Simulation summary

- B-Ta2O5 (C2/c): GLLB-SC mean electron effective mass 2.52 electron masses
- Te2Se (P63mc), +3% uniaxial strain along [0001], other dimensions held: HSE06+D3 mean electron effective mass 0.12 electron masses
- SnPb3O6 (R3): SCAN mean electron effective mass 0.79 electron masses
- Cs2AgBiBr6 (Fm-3m), at 1.5 GPa: PBEsol mean electron effective mass 0.27 electron masses
- Cs2ZrClBr5 (I4mm): LAK (remark: doubtful) mean electron effective mass 1.77 electron masses
- SnO2 (I4/m): PBEsol mean electron effective mass 0.30 electron masses [measured: SnO2 (P42/mnm): electron mass = 0.3 m_e (density-of-states)]
- BaBi2HfO6 (R3), +1.5% shear strain between [0001] and [1-100]: r²SCAN (remark: doubtful) mean electron effective mass 0.86 electron masses
- CsNaGeF6 (P312): MN15-L mean electron effective mass 1.01 electron masses
- Sn2TiO4 (P42/mbc): mBEEF mean electron effective mass 1.35 electron masses
- Mg3Pb3Se5Te (P3m1), on the lattice of Mg3Cd3Se5Te: r²SCAN mean electron effective mass 0.49 electron masses
- C2N2O6S2 (C2/c): rVV10 mean electron effective mass 3.10 electron masses
- PoPBr (P3m1): r2SCAN+rVV10 mean electron effective mass 0.18 electron masses
- C2H6Hg (P21/c), at 0.5 GPa: r2SCAN+D3(BJ) mean electron effective mass 0.82 electron masses
- Rb2KCu3Bi2 (R-3m): r2SCAN+D3(BJ) (remark: doubtful) mean electron effective mass 0.23 electron masses
- C5H5Cl3Ti (P21/m), at 0.5 GPa: rVV10 (remark: doubtful) mean electron effective mass 3.97 electron masses
- C5H8O3S2 (P21/c), at 1 GPa: rVV10 mean electron effective mass 2.01 electron masses
- antimony oxysulfide (C2/m): rev-vdW-DF2 (remark: doubtful) mean electron effective mass 0.37 electron masses
- Sr2NbN3 (C2/c), -1% biaxial strain in the (001) plane: r²SCAN mean electron effective mass 0.95 electron masses
- Y6WS12 (R-3): PBEsol mean electron effective mass 0.69 electron masses
- I3F (Cmc21): r²SCAN (remark: doubtful) mean electron effective mass 0.55 electron masses
- ordered Cs0.5Rb1.5ZnSn (Pm): PBEsol mean electron effective mass 0.70 electron masses
- NaBrF2 (R-3m): LDA mean electron effective mass 0.75 electron masses
- Rb2SeCl6 (Fm-3m): r²SCAN mean electron effective mass 0.57 electron masses
- BeHg3S4 (P-43m): HSE06 mean electron effective mass 0.14 electron masses